Calculated properties

Formula & Space group & System & Theory & E_form [eV] \\
\hline
Ti₁₂O₂₃(O₂) & No. 8 & neutral Ti vacancy defect (Vac_Ti), under titanium-rich conditions & r2SCAN & 10.88 \\